At the r2SCAN+rVV10 level, the reaction O-BCl2* + H2O2 → O-BCl(OOH)* + HCl (co-reactant's ligand exchange; following O-H* + BCl3 → O-BCl2* + HCl; the grafted B is bonded to one O of the surface) on (101) face of α-cristobalite (SiO2) bearing 4.9 single silanols (≡Si–OH) per square nanometre (lateral cell size 1.63 nm²) shows a lower limit for the imaginary reaction-coordinate frequency of the activated complex of 224 1/cm.